When fcc Cu Σ3(112)[1-10] symmetrical tilt grain boundary with W solute (one solute atom per 0.63 nm²) is calculated with GGA-PBEsol (remark: the same calculation in r2SCAN missed its lab check), the segregation energy at the preferred site with respect to the substitutional position in bulk Cu (negative = exothermic) is -0.22 eV.